First-principles data

Ga4Al3Sb2As5 in Imm2
functional: DFT (r2SCAN)
mass density: 4.731 g/cm^3
nearest-neighbor distance averaged over all atoms: 2.497 angstrom
lattice constant a: 4.114 angstrom
lattice parameter b: 4.115 angstrom
c-axis length: 40.56 angstrom
mean distance between the antimony site and the 4 closest atoms: 2.609 angstrom